First-principles data

Q: What does r2SCAN give for Y2Pd3P in Fmmm?
A: The unscreened free-carrier plasma energy ħω_p is 2.55 eV, the smallest eigenvalue of the unscreened plasma frequency tensor is 1.00 eV, the energy of the lowest plasmon mode is 12.09 eV, the −Re(ε)/Im(ε) at a wavelength of 633 nm is 0.23, the solar absorptance at zero transmittance is 42 % and the daylight transmission at 10 nm thickness is 29 %.

Q: What does r2SCAN give for Zn9HfMg2 in R-3m, rhombohedral?
A: The unscreened free-carrier plasma energy ħω_p is 4.08 eV, the smallest eigenvalue of the unscreened plasma frequency tensor is 3.52 eV, the energy of the lowest plasmon mode is 12.38 eV, the solar absorptance at zero transmittance is 36 %, the daylight transmission at 10 nm thickness is 14 % and the hyperbolic window width is 0.00 eV.

Task: estimate the r2SCAN result for CaYCu10 in Pmmm.
Answer: unscreened free-carrier plasma energy ħω_p 5.60 eV, smallest eigenvalue of the unscreened plasma frequency tensor 4.20 eV, energy of the lowest plasmon mode 7.78 eV, −Re(ε)/Im(ε) at a wavelength of 633 nm 1.0, solar absorptance at zero transmittance 27 % and daylight transmission at 10 nm thickness 40 %

Task: estimate the r2SCAN result for BaAu4Sn in C2/m.
Answer: unscreened free-carrier plasma energy ħω_p 3.40 eV, smallest eigenvalue of the unscreened plasma frequency tensor 3.11 eV, energy of the lowest plasmon mode 9.61 eV, −Re(ε)/Im(ε) at a wavelength of 633 nm 0.52, solar absorptance at zero transmittance 38 % and daylight transmission at 10 nm thickness 31 %